Task: estimate the PBEsol result for hexagonal InIrNb (space group P-62m, no. 189) (remark: without LO-TO splitting).
Answer: ω<sub>max</sub>(Γ) 235 1/cm

Task: estimate the r2SCAN result for tetragonal Ba<sub>2</sub>FInO<sub>3</sub> (space group P4/nmm, no. 129) (remark: without LO-TO splitting).
Answer: ω<sub>max</sub>(Γ) 583 1/cm

Task: estimate the r2SCAN result for cubic Al<sub>2</sub>CuPd (space group Fm-3m, no. 225).
Answer: E<sub>f</sub> -0.6 eV per atom

Task: estimate the HSE06 result for trigonal C<sub>4</sub>MoSi<sub>2</sub>V (space group P3m1, no. 156) (under 4 GPa pressure).
Answer: lowest zone-center optical phonon frequency (negative if imaginary) 78.34 1/cm